DFT results

Task: estimate the PET-OMat-S (machine-learned potential) result for Sc3NiCu2 in P4/mmm.
Answer: elastic constant C44 47.39 GPa, VRH Poisson's ratio 0.329, longitudinal wave speed c_L in a polycrystal 5.152 km/s, aggregate shear-wave velocity V_S 2.600 km/s and Debye temperature from elastic constants 339.5 K

Task: estimate the MACE-MPA-0 (machine-learned potential) result for Ca1 Li1 P1 in P6_3/mmc.
Answer: elastic constant C44 34.46 GPa, VRH Poisson's ratio 0.194, longitudinal wave speed c_L in a polycrystal 6.448 km/s, aggregate shear-wave velocity V_S 3.975 km/s and Debye temperature from elastic constants 486.6 K

Task: estimate the DFT-PBEsol result for Ag1 Sn1 Zr1 in I4mm.
Answer: elastic constant C44 36.80 GPa, intraband plasma frequency ω_p (isotropic average) 4.528 eV, free-carrier plasma energy in the ab plane 5.066 eV, Drude plasma frequency for light polarized along c 3.190 eV, direction-averaged ρλ 12.71 10⁻¹⁶ Ω m² and in-plane ρλ product 10.26 10⁻¹⁶ Ω m²

Task: estimate the SevenNet-l3i5 (machine-learned potential) result for I6 K2 La1 Rb1 in R3.
Answer: elastic constant C44 2.72 GPa, VRH Poisson's ratio 0.383, longitudinal wave speed c_L in a polycrystal 1.688 km/s, aggregate shear-wave velocity V_S 0.736 km/s and Debye temperature from elastic constants 65.47 K

Task: estimate the DFT-PBEsol result for HfIrCo4 in F-43m.
Answer: elastic constant C44 105.8 GPa, largest atomic spin magnetic moment 1.484 Bohr magnetons, VRH Poisson's ratio 0.319, longitudinal wave speed c_L in a polycrystal 5.271 km/s, aggregate shear-wave velocity V_S 2.717 km/s and Debye temperature from elastic constants 391.7 K

Task: estimate the SevenNet-l3i5 (machine-learned potential) result for As1 Pd5 Sc1 in P4/mmm.
Answer: elastic constant C44 57.23 GPa, VRH Poisson's ratio 0.348, longitudinal wave speed c_L in a polycrystal 4.690 km/s, aggregate shear-wave velocity V_S 2.264 km/s and Debye temperature from elastic constants 297.4 K

Task: estimate the PET-OMAD-S (machine-learned potential) result for Ba2 Sr1 Zn1 in P4mm.
Answer: elastic constant C44 10.19 GPa, VRH Poisson's ratio 0.184, longitudinal wave speed c_L in a polycrystal 2.506 km/s, aggregate shear-wave velocity V_S 1.559 km/s and Debye temperature from elastic constants 146.6 K

Task: estimate the PET-MAD-S 1.6 (machine-learned potential) result for Ca2 Cl6 In1 K1 in R3.
Answer: elastic constant C44 12.38 GPa, VRH Poisson's ratio 0.325, longitudinal wave speed c_L in a polycrystal 3.862 km/s, aggregate shear-wave velocity V_S 1.965 km/s and Debye temperature from elastic constants 211.1 K